Cs6AgAu3I2 (space group I4mm) was studied in MACE-MPA-0+D3(BJ) (machine-learned potential), where its ΔE_f equals -0.7 eV atom⁻¹. Within PBEsol+D3, MgCaTe2 (space group P4/mmm) is found to have a ΔE_f of -1.3 eV atom⁻¹. Al5P2As3 (space group R3m) was studied in optB88-vdW (remark: doubtful: it includes the strain energy of another functional's geometry), where its ΔE_f equals -0.6 eV atom⁻¹. Within r²SCAN-L, BeZnGe2As4 (space group I-4) (remark: doubtful: it includes the strain energy of another functional's geometry) is found to have a ΔE_f of -0.2 eV atom⁻¹.